Simulation summary

1. cubic RbBH$_4$ in F$\bar{4}$3m: HSE06 computed lowest direct band-gap energy E$_{dir}$ 7.479 eV
2. LT-ZrMo$_2$O$_8$, under uniaxial strain of -1% in the [010] direction: PBEsol+U computed lowest direct band-gap energy E$_{dir}$ 3.430 eV
3. BeMgCd$_2$Te$_4$ in P$\bar{4}$2m, ε$_{biax}$ = -0.8% in the (001) plane: HSE06 computed lowest direct band-gap energy E$_{dir}$ 2.343 eV
4. ordered GaTe$_{0.5}$S$_{0.5}$ in P6$_3$mc, ε$_{biax}$ = +2.4% in the (0001) plane: HSE06+D3 computed lowest direct band-gap energy E$_{dir}$ 1.399 eV, strain energy 10.42 meV per atom, avg. in-plane stress (+ = tension) 2.324 GPa
5. Na$_2$SrGeCl$_6$ in R3: r2SCAN computed lowest direct band-gap energy E$_{dir}$ 4.477 eV
6. Al3P2N in I-4m2: GW (G0W0@PBE) computed lowest direct band-gap energy E$_{dir}$ 1.743 eV
7. GaBAs$_2$ in P3m1, ε$_{biax}$ = -1.2% in the (0001) plane: SCAN computed lowest direct band-gap energy E$_{dir}$ 0.538 eV
8. Ba$_2$CaSbBr$_2$Cl in P4/mmm: HSE06 computed lowest direct band-gap energy E$_{dir}$ 1.699 eV, directional harmonic mean hole mass ⟨1/m$_h$*⟩⁻¹ 0.319 m_0, Voigt–Reuss–Hill shear modulus 15.48 GPa, modulus of elasticity (Hill average) 38.69 GPa, elastic stiffness c11 55.99 GPa, elastic stiffness c12 6.86 GPa